crystal; symmetry; system; method; E_vac − E_F [eV]
C15 Mo₂Hf(331); -; -; r²SCAN; 3.77
YLa₄ON₄(001); #12; -; r²SCAN+rVV10; 2.63
Ni₂TaTe₂(001); #62; spin-paired calculation; r²SCAN+rVV10; 4.46
VTa₂B₄(110); #71; -; r²SCAN; 4.39
W₃Te₄(112̄3); #148; -; r²SCAN+rVV10; 5.06
Fe7Co2; P-3m1; (12-33) surface; r²SCAN; 4.18
CuNiSb₂(011̄1); #164; spin-paired calculation; r²SCAN; 4.55
Nb₃TaN₅(010); #8; -; PBEsol; 3.32
Ti₄GdC₂O₄(100); #13; -; r²SCAN; 2.95
Ti₈O₁₅(010); #2; -; r²SCAN; 3.98
ZrSi; I41/amd; (110) surface; r²SCAN; 4.10
PtBaSb(0001); #194; -; r²SCAN; 1.43